| Formula | Case | Functional | Remark | Bond length C-H [Å] | Bond length C-C [Å] | Height above the adsorbate-free surface's top heavy atom [Å] |
|---|---|---|---|---|---|---|
| dehydrated amorphous SiO2 surface exposing strained silicon atoms and bearing 1.4 free OH groups per square nanometer | C atom (in C3H8N; bonded to 3 H and C) of reacted Zr(NEtMe)4 (split into C9H24N3Zr (on O and Si) and C3H8N (on Si)), surface coverage 0.69 nm⁻² | r2SCAN+rVV10 | one small patch, and a learned potential made the glass; the surface is metastable, as it has a lower form; other products may be lower | 1.09 | 1.52 | 1.8 |